Calculated properties

[PET-MAD-S 1.6 (machine-learned potential)] K2NaIrH6 [Fm-3m], -0.8% biaxial strain in the (110) plane: strain-induced change in total energy = 0.353 meV atom⁻¹, average in-plane normal stress (+ tensile, − compressive) = -0.564 GPa
[PET-OMAD-S (machine-learned potential)] L12 TaRh3 [Pm-3m, #221], -2.4% strain applied along the [001] axis: strain-induced change in total energy = 7.691 meV atom⁻¹, longitudinal stress in uniaxial tension (+) or compression (−) = -7.157 GPa
[Stillinger-Weber (force field)] Zn3S2Se [I-4m2], -0.5% biaxial strain in the (100) plane: strain-induced change in total energy = 0.408 meV atom⁻¹, average in-plane normal stress (+ tensile, − compressive) = -0.656 GPa
[PBEsol] LiNbO3-type ZnSnO3 [R3c], +3% biaxial strain in the (11-20) plane: strain-induced change in total energy = 16.80 meV atom⁻¹, average in-plane normal stress (+ tensile, − compressive) = 7.634 GPa